Calculated properties

compound & case & method & remark & result \\
\hline
vapor-phase conversion of PtCl2(CO) into PtHCl2I(CO) via HI oxidative addition & - & r2SCAN-D4//ωB97X-D3(BJ) & the same calculation in ωB97M-V missed its lab check on activation energies; the saddle lies below the product & activation enthalpy at 298 K relative to the separated reactants on the singlet surface -46.8 kJ mol⁻¹ \\
gas-phase reaction SiCl3(CH2CH2CH3) + Si(O)(OSiH3)3 → SiCl3(CH2CH2CH2) + Si(OH)(OSiH3)3 & second reactant: a molecular model of a non-bridging oxygen, which is an Si-O radical; surface modeled: silica & PBE0-D3(BJ)//ωB97X-D3(BJ) & not checked against measurements & enthalpy of activation at 298 K (doublet pathway, from separated reactants) -33.1 kJ mol⁻¹ \\
the gas-phase reaction GeCl3(O2CH) → GeHCl3 + CO2 & - & ωB97M-V//PBE0-D3(BJ) & not checked against measurements & H$_{TS}$ − H$_{reactants}$ at 298 K, single step 207.1 kJ mol⁻¹; ΔG^‡ for one step at 298 K, 1 bar 208 kJ mol⁻¹; ΔG^‡ for one step at 500 K, 1 bar 209 kJ mol⁻¹; ΔG^‡ for one step at 700 K, 1 bar 211 kJ mol⁻¹ \\
the gas-phase reaction WCl5 + SiF(OSiH3)3 → WCl4F + SiCl(OSiH3)3 & second reactant: a molecular model of a fluoride; surface modeled: silica & r2SCAN-D4//ωB97X-D3(BJ) & not checked against measurements; strong spin-orbit coupling is left out & enthalpy of activation at 298 K (doublet pathway, from separated reactants) 68.9 kJ mol⁻¹ \\
gas-phase reaction Ge(NEt2)4 → Ge(NHEt)(NEt2)3 + C2H4 & - & PBE0-D3(BJ) & not checked against measurements & H$_{TS}$ − H$_{reactants}$ at 298 K, single step 263.5 kJ mol⁻¹; ΔS‡ (298 K, 1 bar), one step -4 J/(mol K) \\
the gas-phase reaction InCl2(NHiPr) → InCl2(NH2) + propene & - & r2SCAN-D4//PBE0-D3(BJ) & not checked against measurements & H$_{TS}$ − H$_{reactants}$ at 298 K, single step 231.9 kJ mol⁻¹ \\
gas-phase reaction IrCp(C2H4)2 + NH3 → Ir(NH2)(C2H4)2 + CpH & - & ωB97M(2)//PBE0-D3(BJ) & not checked against measurements; the saddle lies below the separated products; the barrier from the reactants' complex may be much higher & ΔH^‡ at 298 K for one step, referenced to isolated reactants 163.7 kJ mol⁻¹ \\
gas-phase reaction Zn(CH$_{3}$)$_{2}$ + CH$_{3}$OH → Zn(CH$_{3}$O)(CH$_{3}$) + CH$_{4}$ & - & PBE0-D3(BJ)//ωB97X-D3(BJ) & the same calculation in ωB97M-V missed its lab check on activation energies & activation enthalpy at 298 K relative to the separated reactants on the singlet surface 58.6 kJ mol⁻¹ \\